First-principles data

Q: What does r²SCAN+rVV10 give for ferroelectric t-PbZr0.5Ti0.5O3(001) (P4mm) between (001)-oriented silver plates with no voltage across them (17 cation planes thick, ending in (Zr,Ti)O2, ordered alloy, fcc Ag strained to fit the film, abrupt single-domain model, at the interface that the polarization points toward) (remark: not checked against measurements)?
A: The number of contacts per unit area between film Zr and electrode Ag atoms is 12.6 per nm², the shortest Zr(film)–Ag(electrode) distance is 3.14 Å, the average length of interfacial contacts between Zr atoms of the film and Ag atoms of the electrode is 3.14 Å, the number of contacts per unit area between film Ti and electrode Ag atoms is 12.6 per nm², the shortest Ti(film)–Ag(electrode) distance is 3.14 Å and the average length of interfacial contacts between Ti atoms of the film and Ag atoms of the electrode is 3.14 Å.